First-principles data

| formula | symmetry | system | method | remark | result |
|---|---|---|---|---|---|
| MgLa9Sn2 | P4/mmm, no. 123 | neutral Mg antisite on the Sn site, 24-atom cell | HSE06 | - | density of states within about 0.4 eV of the Fermi level 1.043 states/eV per atom |
| CoNiCu4 | P3m1, no. 156 | - | HSE06 | doubtful: it includes the strain energy of another functional's geometry | formation energy 0.04 eV per atom |
| Ga2Al3P5(100) | C2, no. 5 | 4.3 Å film | HSE06 | - | electron affinity 4.35 eV |
| Pb8Se5STe2 | F222, no. 22 | - | vdW-DF-cx | doubtful: it includes the strain energy of another functional's geometry | energy of mixing from Pb4Se3Te and Pb4S3Te in the Fmmm structure 3.841 meV/atom |